Q: What does scalar-relativistic r²SCAN give for an isolated pair of neutral S and Pt atoms (lowest electronic state found)?
A: The highest occupied one-electron energy level at an internuclear separation of 1.3 Å is -5.43 eV, the highest occupied one-electron energy level at an internuclear separation of 1.4 Å is -5.43 eV, the highest occupied one-electron energy level at an internuclear separation of 1.5 Å is -5.52 eV, the highest occupied one-electron energy level at an internuclear separation of 1.6 Å is -5.67 eV, the highest occupied one-electron energy level at an internuclear separation of 1.8 Å is -6.03 eV and the highest occupied one-electron energy level at an internuclear separation of 2 Å is -6.37 eV.

Task: estimate the HISS result for a stack of HfSiO4 on Si(001) (interface 1, the upper (001) face of Si against HfSiO4) (remark: one small model of the interface; the same calculation in HSE06 missed its lab check).
Answer: valence band edge of Si relative to that of amorphous HfSiO4 3.16 eV and conduction band step going from Si up to amorphous HfSiO4 2.17 eV

Q: What does HSE06 on r²SCAN geometries give for an O atom (bonded to 2 Ga and 2 Zn; 2.94 Å from the defect) at an O vacancy holding one H (charge +1; as H on metal; the missing O was bonded to 1 In, 1 Ga and 2 Zn; nearest metals Ga at 1.9 Å, Zn at 2.0 Å, In at 2.5 Å, Zn at 2.6 Å and Zn at 3.3 Å) in non-crystalline In–Ga–Zn oxide with [In]:[Ga]:[Zn] = 1:1:4 (remark: such values missed their lab check; a learned potential made the glass)?
A: The C_Q(¹⁷O) is 2.83 MHz.

Q: What does PBEsol on rescaled r²SCAN geometries give for a free-standing 3.11 nm thick (111) film of nickel disilicide in Fm-3m (slab of 30 atomic planes cleaved to leave Si 0.78 Å above the underlying Ni plane on each face, conduction along [1-21] at 300 K) (remark: not checked against measurements)?
A: The ballistic-limit G/W is 19.4 G₀/nm, the ballistic conductance per unit cross-sectional area is 0.482 ×10¹⁵ S/m², the ratio of ballistic conductance per cross-sectional area to that of the bulk is 0.792 and the relative conductivity σ/σ_bulk (constant-τ approximation, same τ for both) is 0.660.

Q: What does ωB97M-V//ωB97X-D3(BJ) give for the gas-phase ion-pair formation e⁻ + Rh(acac)(C2H4) → Rh(acac)⁻ + C2H4⁺ + e⁻ (acac: acetylacetonato) (remark: not checked against measurements; a ground state's spin is unsure; spin-contaminated)?
A: The thermodynamic threshold (T = 0 K) is 11.44 eV.

Task: estimate the HSE06-D3(BJ)//r²SCAN+rVV10 result for the reaction OH* + aniline → NHPh* + H2O on a-HfO2 (6.7 OH/nm²) (1.19 nm² surface unit cell) (remark: r2SCAN+rVV10 missed its lab check on barriers; one patch of a glass that a learned potential made).
Answer: transition-state energy relative to the adsorbed state 1.08 eV and E_TS relative to the separated reactants -0.45 eV

Task: estimate the scalar-relativistic ωB97M-V result for a two-atom system of uncharged Zn and Xe in free space (lowest electronic state obtained, classical binary collision, repulsive part of the potential only, energy in the centre-of-mass frame) (remark: not checked against measurements).
Answer: momentum transfer cross-section σ_mt at a collision energy of 100 eV 4.66 Å², momentum transfer cross-section σ_mt at a collision energy of 300 eV 2.91 Å², momentum transfer cross-section σ_mt at a collision energy of 1000 eV 1.63 Å² and momentum transfer cross-section σ_mt at a collision energy of 3000 eV 0.856 Å²

Q: What does ωB97M-V//ωB97X-D3(BJ) give for the gas-phase dissociation SbH2(NMe2)⁺ → SbH(NMe2) + H⁺ (remark: not checked against measurements)?
A: The D(0 K) is 8.50 eV.

Q: What does transition-state theory on optB88-vdW//r²SCAN+rVV10 give for the reaction MoOCl3* + H2 → MoHOCl2* + HCl on amorphous Al2O3 with 7.2 OH per nm², carrying the product of O-H* + MoOCl4 → O-MoOCl3* + HCl (1.11 nm² cell, gas at 10 Pa) (remark: not checked against measurements; one patch of a glass that a learned potential made; the slab has a lower form)?
A: The Arrhenius activation energy of the surface reaction starting from the adsorbed state at 250 °C is 1.07 eV, the log10 of the forward rate constant from the adsorbed state (s⁻¹) at 250 °C is 0.8, the log10 of the rate constant of the reverse reaction in s⁻¹ at 250 °C is 10.2, the Arrhenius-form activation energy for release of the gaseous product from the surface at 250 °C is 0.35 eV, the log10 k_des (k_des in s⁻¹) for the gaseous product at 250 °C is 12.1 and the log10 of the reaction probability per surface collision at 250 °C is -12.5.

Q: What does r²SCAN-D4//ωB97X-D3(BJ) give for the gas-phase dissociative ionization e⁻ + CrO2(OH)2 → CrO2(OH) + OH⁺ + 2 e⁻ (remark: not checked against measurements; the double hybrid and the other functionals disagree)?
A: The thermodynamic threshold (T = 0 K) is 16.78 eV.

Q: What does ωB97M-V//PBE0-D3(BJ) give for the gas-phase reaction SiBr4 → SiBr3 + Br?
A: The enthalpy of bond dissociation at 298 K is 362.1 kJ mol⁻¹, the reaction free energy at 298 K and 1 bar is 316 kJ mol⁻¹, the reaction free energy at 500 K and 1 bar is 284 kJ mol⁻¹ and the reaction free energy at 700 K and 1 bar is 253 kJ mol⁻¹.

Task: estimate the HSE06 ΔSCF on r²SCAN+rVV10 geometries result for an N atom (in C2H8NOSi; bonded to 2 C and Si) of the adsorbed product of the step O-SiH(NMe2)2* + H2O → O-SiH(NMe2)(OH)* + HNMe2 (earlier: SiH(NMe2)3 binds at O-H and loses NMe2 as HNMe2) on α-cristobalite SiO2(101) with 4.9 single silanols per nm² (coverage 0.61 per nm²) (remark: not checked against measurements; the product may have lower forms).
Answer: ΔBE(N 1s) vs. N bonded to 2 C and Si in SiH(NMe2)3(g) 0.47 eV

Task: estimate the HSE06 on r²SCAN geometries result for an In atom (bonded to 6 O; to 5 O without the defect; 2.85 Å from the defect) at interstitial H (charge +1; as a hydroxyl; nearest metals Zn at 2.3 Å, In at 2.7 Å, In at 2.7 Å, In at 2.8 Å and Zn at 3.0 Å) in non-crystalline InGaZnO4 formed by cooling at 3 kelvin per picosecond (remark: such values missed their lab check, which had only other elements; a learned potential made the glass).
Answer: C_Q (e²qQ/h) of ¹¹⁵In -204 MHz

Q: What does RPBE on rescaled rev-vdW-DF2 geometries give for Br_Si in IrSi(011) (Si termination, depth 1.5 Å) (indexed with b < a < c) (remark: the same calculation in rev-vdW-DF2 missed its lab check on pure metals; metastable, as the impurity lies over 1 eV lower away from the site; reference state: a whole plane shifted sideways, so it may depend on the slab's size)?
A: The segregation energy relative to the equivalent site 4.5 Å below the surface (negative if this site is favored) is 0.04 eV.

Q: What does r²SCAN+rVV10 give for wz-Al0.75Sc0.25N with a cation-site Y concentration of 8.33% ((0001)-oriented film at -1% biaxial strain, single Al32Sc12Y4N48 special quasirandom structure, monodomain)?
A: The clamped-ion contribution to the piezoelectric constant e33 is -0.56 C/m², the internal-strain part of the piezoelectric stress constant e33 is 2.68 C/m² and the clamped-ion elastic constant C33 is 377 GPa.

Task: estimate the HSE06-D3//r²SCAN+rVV10 result for AlMe3 adsorbed on AlN(0001), with NH2 on three in four of the top Al atoms and NH3 on the rest (intact molecule, surface coverage 1.00 nm^-2) (remark: not checked against measurements; the slab has an unscreened polarization field).
Answer: adsorption energy referenced to half a gas-phase Al2Me6 dimer -0.67 eV

Q: What does B3LYP-D4/C-PCM give for the second transition state in the aqueous cleavage of the Ge-N bond of Ge(OH)3-NHGe(OH)3 (a cluster model of the oxidised surface of a nitride of Ge) by acid hydrolysis with H3O⁺ (3 further explicit waters, etchant at 1 mol/L, associative path; at this point: Ge-N breaks and H transfer)?
A: The r(Ge–N_leaving) is 2.936 angstrom and the magnitude of the imaginary frequency ν‡ is 73 cm^-1.

Task: estimate the r²SCAN+rVV10 result for a Br atom (bonded to Zr, and to Cu of the surface; one of 2 alike) of intact adsorbed ZrBr4 on bare Cu(111) (coverage 1.14 per nm²).
Answer: Br–Zr bond length 2.63 angstrom, bromine–copper bond distance to the surface 2.58 angstrom and height z (z = 0 at the top heavy atom of the adsorbate-free surface) 2.7 angstrom

Q: What does harmonic transition-state theory on optB88-vdW//rev-vdW-DF2 give for the reaction Ru(C6H6)(chd)* → Ru(C6H6)* + chd* on Ru(0001) precovered with 7.5 NH per nm² (1.59 nm² cell, chd: 1,3-cyclohexadiene) (remark: the same calculation in rev-vdW-DF2 missed its lab check on clean surfaces' barriers; DFT didn't follow the whole path; may be too fast, as any rise to the separated fragments isn't counted)?
A: The log10 of the forward rate constant in s⁻¹ at 200 °C is -8.8, the log10 of the forward rate constant in s⁻¹ at 300 °C is -4.9, the log10 of the forward rate constant in s⁻¹ at 400 °C is -2.2 and the log10 of the reactive sticking coefficient at 300 °C, neglecting site blocking by the layer is -13.8.

Q: What does rev-vdW-DF2 give for cyclo[C(CH2CH3)CH2CH2CH2CH2CH]_ads → cyclo[C(CH2CH3)CH2CH2CH2CHCH]_ads + H_ads at the molybdenum (321) surface (remark: this method missed its lab check)?
A: The activation energy (E_a) relative to the adsorbed reactant state is 0.25 eV and the transition-state energy relative to the gas-phase reactant is -1.67 eV.

Q: What does transition-state theory on RPBE//r²SCAN+rVV10 give for the etch step CHF3(g) → CHF2 (on 1 Rh) + F (on 1 Rh) (CHF3 breaking its C-F bond) on Rh (111) surface, no adsorbates (surface unit cell of 0.99 nm²) (remark: not checked against measurements; a lower path may exist; its electronic state is in doubt; r2SCAN+rVV10's magnetism here may be an artefact)?
A: The log10 of the reaction rate per free site (s⁻¹) from the gas at 1 Torr and 25 °C is -33.5, the log10 of the reaction rate per free site (s⁻¹) from the gas at 1 Torr and 250 °C is -17.6 and the log10 of the reaction rate per free site (s⁻¹) from the gas at 1 Torr and 600 °C is -8.8.

Q: What does HSE06-D3(BJ)//r²SCAN+rVV10 give for the reaction Si-H* + TiBr4 → Si-TiBr3* + HBr on Si(100)-(2×1) with two H per dimer, one on each dimer atom (1.18 nm² surface unit cell) (remark: r2SCAN+rVV10 missed its lab check on barriers)?
A: The transition-state energy relative to the adsorbed state is 1.45 eV and the E_TS relative to the separated reactants is 0.80 eV.

Task: estimate the LAK on r²SCAN geometries result for SnO2 (P42/mnm) with Ta on 3.12% of the Sn sites (8.6×10²⁰ cm⁻³) (periodic array of neutral dopants, at the undoped r2SCAN lattice, no spin-orbit coupling) (remark: not checked against measurements).
Answer: mean energy of the lowest Ta d level in the conduction band (above the valence band edge) 3.58 eV, bottom of the lowest Ta d level in the conduction band (above the valence band edge) 3.51 eV, top of the lowest Ta d level in the conduction band (above the valence band edge) 3.65 eV, filling of the lowest Ta d level in the conduction band 0.0 % and share on Ta of the lowest Ta d level in the conduction band 64 %

Q: What does r²SCAN+rVV10//rev-vdW-DF2 give for the dissociation of adsorbed Si2H6 to adsorbed SiH3SiH2 and H on Sc/Si-terminated ScSi(010) (unit cell with c < a < b) (remark: not checked against measurements)?
A: The reaction energy for separately adsorbed reactants and products is -0.36 eV.

Q: What does PBEsol on rescaled r²SCAN geometries (VASP) give for Sn on In's site at the intrinsic stacking fault on (111) in indium(III) antimonide in F-43m (charge state +1, relative to its bulk site on the lower-energy side of the polar fault) (remark: not checked against measurements; uncertain by about 0.005 eV from the potential step across the fault)?
A: The site energy ΔE in a hexagonal (h) stacking environment, 0.5 Å from the centre of the planar defect towards the cation-terminated face is -0.003 eV and the relative defect energy ΔE at a hexagonal (h) site 3.3 Å from the fault mid-plane towards the anion-polar face is 0.006 eV.

Task: estimate the transition-state theory with Eckart tunneling on ωB97M-V//ωB97X-D3(BJ) result for the gas-phase oxidative addition Mo(CH2CHCH2)Cp(CO) + CH3CH2I → Mo(CH2CHCH2)(C2H5)CpI(CO) (remark: this method missed its lab check on rates; may be far slower at low pressure; backside and radical paths weren't searched).
Answer: log10 k_HPL at 100 °C (k in cm³/molecule/s) -26.5, log10 k_HPL at 200 °C (k in cm³/molecule/s) -24.3, log10 k_HPL at 300 °C (k in cm³/molecule/s) -22.8 and log10 k_HPL at 400 °C (k in cm³/molecule/s) -21.7

Task: estimate the r2SCAN result for C on O's site in Cu2O in Pn-3m (remark: the spin is unsure).
Answer: number of unpaired electrons in the +2 charge state 0.0, number of unpaired electrons in the +1 charge state 1, number of unpaired electrons in the -1 charge state 1, number of unpaired electrons in the -2 charge state 0.0, on-site magnetic moment of C in the +1 charge state, integrated over the PAW sphere 0.06 μB and on-site magnetic moment of C in the -1 charge state, integrated over the PAW sphere 0.14 μB

Task: estimate the ωB97M-V//PBE0-D3(BJ) in PySCF result for the gas-phase reaction BH2OH → BH2O + H (remark: not checked against measurements).
Answer: reaction enthalpy at 298 K 416.2 kJ mol⁻¹

Q: What does CCSD(T)//PBE0-D3(BJ) give for the gas-phase reaction Al(EtCp)(CH3)2 → Al(CH3)3 + cyclo[C(CH2)CHCHCHCH] (remark: the same calculation in ωB97M-V missed its lab check on main-group barriers; a bond opens before this saddle, over an unknown barrier)?
A: The ΔH‡_298 (single step) is 192.9 kJ mol⁻¹.

Q: What does rev-vdW-DF2//r²SCAN+rVV10 give for HCl adsorbed on H-terminated diamond(111) (one H per surface C) (intact molecule, surface coverage 1.14 nm^-2) (remark: not checked against measurements)?
A: The adsorption energy, defined as E(adsorbate/surface) − E(surface) − E(free adsorbate) is -0.12 eV.

Task: estimate the B3LYP-D4/C-PCM result for the second transition state in the aqueous cleavage of the Si-O bond of Si(OH)3-OGa(OH)2(H2O) (a cluster model of a silicate of Ga) by HF (3 further explicit waters, etchant at 1 mol/L, associative path; at this point: 2 H transfers).
Answer: r(Si–O_leaving) 1.739 angstrom and magnitude of the imaginary frequency ν‡ 702 cm^-1

Q: What does ωB97M-V//PBE0-D3(BJ) give for the gas-phase reaction CF2Cl2 → CF2Cl + Cl?
A: The enthalpy of bond dissociation at 298 K is 343.9 kJ mol⁻¹, the reaction free energy at 298 K and 1 bar is 299 kJ mol⁻¹, the reaction free energy at 500 K and 1 bar is 269 kJ mol⁻¹ and the reaction free energy at 700 K and 1 bar is 239 kJ mol⁻¹.